DFT results

When Ta2AsP [Imm2] is calculated with PET-MAD-S 1.6 (machine-learned potential) (remark: without LO-TO splitting), the maximum zone-center phonon frequency (no LO-TO splitting) is 372 cm⁻¹.